Q: What does transition-state theory with Eckart tunneling on PW6B95-D3(BJ)//ωB97X-D3(BJ) give for the gas-phase abstraction Ru(Me-amd)2(CO)2 + H → Ru(CH3NC(CH3)NCH2)(Me-amd)(CO)2 + H2 (Me-amd: N,N'-dimethylacetamidinate) (remark: not checked against measurements)?
A: The log₁₀ of the rate coefficient in cm³ molecule⁻¹ s⁻¹ at 100 °C in the high-pressure limit is -11.2, the log₁₀ of the rate coefficient in cm³ molecule⁻¹ s⁻¹ at 200 °C in the high-pressure limit is -11.1, the log₁₀ of the rate coefficient in cm³ molecule⁻¹ s⁻¹ at 300 °C in the high-pressure limit is -11.1 and the log₁₀ of the rate coefficient in cm³ molecule⁻¹ s⁻¹ at 400 °C in the high-pressure limit is -11.0.

Task: estimate the r2SCAN+rVV10//rev-vdW-DF2 result for the dissociation of Mo(NH₃)(CO)* into Mo(NH₃)* and CO* on Mo/N-terminated β-Mo₂N(001) (remark: the same calculation in rev-vdW-DF2 missed its lab check).
Answer: activation energy (Ea) relative to the adsorbed reactant state 0.55 eV

Q: What does ωB97M-V//ωB97X-D3(BJ) give for the NH₂⁻ + SbBr₂ fragmentation channel in DEA to gaseous SbBr₂(NH₂) (remark: not checked against measurements)?
A: The 0 K thermochemical limit for the reaction is 2.10 eV.

Task: estimate the ωB97M-V//ωB97X-D3(BJ) result for the separation of gas-phase In(SiH₃) into neutral In and SiH₃ fragments (remark: not checked against measurements).
Answer: bond strength (BDE, 0 K) 2.07 eV

Task: estimate the DFT-r2SCAN result for the N_O defect in a-In-Ga-Zn-O with a cation ratio of In:Ga:Zn = 1:1:2 (charge 0, with N bonded to Ga at 1.97 Å, Zn at 1.98 Å, In at 2.12 Å, Zn at 2.18 Å) (remark: a learned potential made the glass).
Answer: net charge on that N (Bader partitioning) -1.25 e

Q: What does scalar-relativistic r2SCAN give for the scandium–niobium neutral-atom pair in isolation (projectile: Sc, target: Nb at rest, energy: lab frame, scattering: classical, potential: repulsive part, state: lowest found) (remark: not checked against measurements)?
A: The Sn at 148 eV is 254 eV Å², the Sn at 445 eV is 476 eV Å², the Sn at 1484 eV is 853 eV Å² and the Sn at 4452 eV is 1260 eV Å².

Task: estimate the DD-r2SCAN result for B on Hf's site in monoclinic HfO2 in P21/c (in its lowest form at each charge) (remark: not checked against measurements).
Answer: Ω_rel at q = 0 2.6 Å3

Q: What does transition-state theory on optB88-vdW//r2SCAN+rVV10 give for the reaction C2H3O2* + H* → AcOH at a full inhibitor layer of acetic acid (bound by AcOH + OH* → C2H3O2* + H2O; 5.4 per nm²) on amorphous Al2O3 with 7.2 OH per nm² (1.11 nm² cell) (remark: r2SCAN+rVV10 missed its lab check on layers' densities and losses; an unconfirmed saddle; one patch of a glass that a learned potential made; other bonds change too; the loss may only thin the layer; the slab has a lower form; with estimated vibrations)?
A: The log10(r_net / s⁻¹) per site at 150 °C, competing reactions neglected is -6.6, the log10(r_net / s⁻¹) per site at 250 °C, competing reactions neglected is -2.8, the log10(r_net / s⁻¹) per site at 350 °C, competing reactions neglected is -0.2 and the log10(r_net / s⁻¹) per site at 450 °C, competing reactions neglected is 1.7.

Task: estimate the r2SCAN+rVV10 result for AlMe3 adsorbed on bare WC(0001), ending in W (coverage 1.14 per nm², reacted: split into AlC2H6 (on W) and CH3 (on W), 1 Al-C bond opened) (remark: this method missed its lab check; counts from the monomer, though the vapour can be largely dimers; other products may be lower).
Answer: reactive adsorption energy relative to the gas-phase molecule (negative = exothermic) -3.26 eV

Q: What does HSE06-D3//r2SCAN+rVV10 give for Y(EtCp)3 adsorbed on α-cristobalite SiO2(101) with 4.9 single silanols per nm² (molecular adsorption, coverage 0.61 nm⁻²) (remark: the same calculation in r2SCAN+rVV10 missed its lab check)?
A: The E_ads (negative for stable adsorption) is -1.39 eV.

Q: What does r2SCAN+rVV10 give for an M-phase (P21/c) ZrO₂ (010) film with 6 layers of metal ions and vacuum on both sides (biaxially strained by -1.5%, no adsorbates) (remark: the same calculation in HSE06 missed its lab check; the k-mesh can miss a band edge)?
A: The ionization energy from the bulk VBM averaged over both surfaces is 8.25 eV.

Task: estimate the ωB97M-V//ωB97X-D3(BJ) result for the gas-phase dissociation SF2Cl → SFCl + F (remark: not checked against measurements).
Answer: bond strength (BDE, 0 K) 2.10 eV